CuAgMnSnSe4 [I-4, No. 82] | r²SCAN | mass per unit volume: 5.426 g/cm3 | mean nearest-neighbour distance: 2.476 angstrom | a: 5.885 angstrom | c-axis length: 11.68 angstrom | mean bond length between the Mn site and its 4 nearest neighbours: 2.555 angstrom